Simulation summary

According to r2SCAN+rVV10, a boron-for-sulfur substitution in Ge4SeS3 [P-1] (an ordered alloy, on the 2i site with 3 Ge neighbours at a mean 2.43 Å) (remark: this charge state isn't settled) has a closest boron–sulfur distance, charge state +3 of 1.79 angstrom, an off-centre displacement of the B atom at charge +3 of 2.53 angstrom, a closest boron–sulfur distance, charge state +1 of 1.93 angstrom, an off-centre displacement of the B atom at charge +1 of 1.15 angstrom, a closest boron–germanium distance, charge state -1 of 2.09 angstrom and an off-centre displacement of the B atom at charge -1 of 0.24 angstrom.